formula & system & method & remark & transition level below conduction band (+1/-1) [eV] \\
\hline
single N-for-O substitution in an amorphous oxide with cation composition In:Ga:Zn = 3:1:2 & at an O site originally bonded to Zn at 1.93 Å, Zn at 1.94 Å, In at 2.05 Å & HSE06 (relaxed in HSE06) & a learned potential made the glass; not checked against measurements, and a related check on crystals missed; the RPA puts such levels lower in energy; one site in one model & 0.60 \\